First-principles data

* W2MoSe6 in P-6m2, +0.75% biaxial strain in the (0001) plane: GFN1-xTB (tight binding) (remark: doubtful: it relaxed to a cell whose proportions differ from the given one's by over 8%) direction-averaged hole mass m_h (harmonic mean) 0.732 m_e, E_strained − E_unstrained 1.233 meV atom⁻¹, average in-plane stress (σ_xx + σ_yy)/2 (tensile > 0) 1.323 GPa
* monoclinic CdSn2O2Br2 in C2/m: rev-vdW-DF2 (remark: doubtful) direction-averaged hole mass m_h (harmonic mean) 1.041 m_e